DFT results

compound	symmetry	theory	result
YCuGa	C2/m	DFT-r2SCAN	interband part of Im ε(ω) at a photon energy of 3 eV 8.7; interband part of Im ε(ω) at a photon energy of 5 eV 9.0
Al$_3$MoZr$_2$	R$\bar{3}$m, No. 166	DFT-r2SCAN	ω$_p$ 3.51 eV; root-mean-square Fermi velocity 3.51 ×10⁵ m/s; ρ·λ 15.4 ×10⁻¹⁶ Ω m²; minimum unscreened plasma frequency 2.87 eV; ħω_p (max) 4.53 eV; ρλ product along the best axis 10.5 ×10⁻¹⁶ Ω m²
La6Al2GeS14	P3	DFT-HSE06	calculated smallest direct gap 3.14 eV; calculated band gap including spin-orbit coupling 2.93 eV
Na$_5$CmO$_4$	Immm, No. 71	DFT-r2SCAN	ΔE to next VB (same spin) 0.10 eV
CrRuSb$_6$	C2/m, No. 12	r2SCAN+rVV10	mean Bader charge on chromium atoms 0.72 e; mean Bader charge on ruthenium atoms -0.48 e; mean Bader charge on antimony atoms -0.04 e
K$_2$S$_6$TiU$_2$	C2/m, No. 12	r2SCAN+rVV10	μ_0M_s 0.24 T; spin polarization at E$_F$ 100 %
Cu$_4$Sr$_3$Zn$_2$	C2/m, No. 12	DFT-r2SCAN	interband part of Im ε(ω) at a photon energy of 3 eV 4.4; interband part of Im ε(ω) at a photon energy of 5 eV 3.8
Cl$_6$KPuTl	P$\bar{3}$1c, No. 163	r2SCAN+rVV10	volume per atom 33 Å^3/atom
Ba3Sn5	Cmcm	DFT-r2SCAN	bulk modulus 32 GPa
Au$_6$CsRb$_3$S$_5$	P31m, No. 157	DFT-HSE06	calculated smallest direct gap 3.09 eV; calculated band gap including spin-orbit coupling 2.85 eV; calculated direct gap E$_g$,dir with spin-orbit coupling included 2.99 eV
CaP$_6$Sr$_8$	R$\bar{3}$, No. 148	DFT-HSE06	calculated energy band gap 1.2 eV
Cs$_2$K$_2$O$_5$Te	P4$_2$/mnm, No. 136	DFT-r2SCAN	closest Te–O contact distance 1.87 angstrom; closest K–O contact distance 2.69 angstrom; closest Cs–O contact distance 2.89 angstrom